Formula & Space group & Functional & Mean atomic volume [Å3/atom] \\
\hline
FeIn$_2$K$_3$O$_6$ & C2/m & r2SCAN+U & 14 \\
F$_6$GaSr & R$\bar{3}$m & r2SCAN & 13 \\